Computed values

Within ωB97M-V/SMD//B3LYP-D4, the TiO2 model cluster Ti(OH)3-OTi(OH)3 at the first transition state of its titanium–oxygen bond cleavage by HF in aqueous medium (6 further explicit waters, etchant at 1 mol/L, a path on which the metal first binds the new group; at this point: Ti-F forms) is found to have a Wiberg bond order (WBO) of the titanium–oxygen bond to the leaving group of 0.68, an IAO charge on the central Ti atom of 1.49 e, a leaving-oxygen IAO charge of -0.68 e and a Wiberg index of the developing Ti···F bond of 0.07.